Calculated properties

crystal & space group & system & method & result \\
\hline
tetragonal ThSbTe & P4/nmm & - & r2SCAN+rVV10 & average volume per atom 29.8 Å3/atom \\
SmCrO4 & I4122 & - & r2SCAN+U and HSE06 & maximum TSM electromechanical coupling k² 0.2 %; max. e31,f (clamped film) 0.16 C/m2; energy-harvesting figure of merit FOM_max 0.28 GPa \\
tetragonal ScAgCaF6 & P42nm & electrons & r2SCAN+SOC & thermoelectric power at 600 K and a carrier density of 1e+18 cm⁻³ -534 μV/K; thermoelectric power at 600 K and a carrier density of 1e+19 cm⁻³ -337 μV/K; thermoelectric power at 600 K and a carrier density of 1e+20 cm⁻³ -156 μV/K; thermoelectric power at 600 K and a carrier density of 1e+21 cm⁻³ -37 μV/K \\
trigonal TlAs2O6 & P-31m & - & r2SCAN & minimum As–O interatomic distance 1.80 Å; minimum Tl–O interatomic distance 2.28 Å \\
antiperovskite BiMg3N & - & at T = 300 K & r2SCAN & cubic anharmonic force as a percentage of the harmonic force at classical thermal displacements 15; percentage share of four-phonon interactions in the scattering of heat-conducting phonons 6; 100 × κ_C/(κ_P + κ_C) 5 \\
monoclinic BiLaK2Te4 & P2/m & - & r2SCAN+rVV10 & constant-volume specific heat capacity at 298 K 0.209 J/g·K \\
tetragonal In2Te2S & I41md & - & r2SCAN+SOC & thermopower S (undoped, T = 900 K) 213 μV/K \\
orthorhombic CuCa2O3 & Immm & at T = 300 K & r2SCAN & median phonon MFP for thermal transport 19 nm; median heat-carrier speed 3.8 km/s; median relaxation time of heat-carrying phonons 4.7 ps \\